{"formula": "tetragonal HfFeGe", "sg": "I4/mmm", "case": "(001) slab, slab thickness = 13.1 Å", "xc": "DFT (PBEsol)", "work function [eV]": 3.4}
{"formula": "monoclinic NiCu", "sg": "C2/m", "case": "(001) slab, slab thickness = 15.4 Å", "xc": "MEAM (force field)", "surface energy [J/m²]": 1.7}
{"formula": "monoclinic LiH2N", "sg": "C2/c", "case": "free-standing 2D crystal, 3 monolayers", "xc": "HISS", "ionization energy [eV]": 5.7}
{"formula": "monoclinic Pb5S2Se2Te", "sg": "Cm", "case": "Sb_Pb (next to 3 S and 3 Se), on 1 of 15 sublattice sites", "xc": "optPBE-vdW", "remark": "doubtful: it includes the strain energy of another functional's geometry", "substitution energy [eV]": 1.5}
{"formula": "trigonal AlGa2B3N6", "sg": "P31m", "xc": "PET-OMat-S (machine-learned potential)", "bulk modulus [GPa]": 232}
{"formula": "monoclinic Pt2SSe3", "sg": "Cm", "case": "free-standing 2D crystal, layer number N = 1", "xc": "DFT (r2SCAN)", "remark": "doubtful", "ionization energy [eV]": 6.2}
{"formula": "monoclinic Y2Ag2MgGa2", "sg": "C2/m", "xc": "DFT (PBEsol)", "density of states within about 0.4 eV of the Fermi level [states/eV per atom]": 0.574, "shear modulus (Hill average) [GPa]": 32.32, "Young's modulus (Hill average) [GPa]": 84.79, "highest zone-centre vibration of the computed cell [cm⁻¹]": 291.6, "energy of mixing from Y2Ag2Ga3 and Y2Ag2Mg3 in the C2/m structure [meV/atom]": -22.31, "Poisson's ratio (Hill average)": 0.312}
{"formula": "rhombohedral Be3Nb", "sg": "R-3m", "case": "vanadium dopant on a Nb site (16-fold site), on 1 of 12 sublattice sites", "xc": "hybrid DFT (HSE06)", "density of states within about 0.4 eV of the Fermi level [states/eV per atom]": 0.218}